DFT results

We ran rVV10 on C₄H₂₀B₄Cl₂N₂O₆ in P1̄, triclinic (at 1 GPa) and found that its computed smallest direct gap is 3.793 eV.

We ran DFT-r2SCAN on Ti₅Co₃ in P4/mmm, tetragonal (at 6 GPa) and found that its net magnetization is 0.2 μ_B/atom.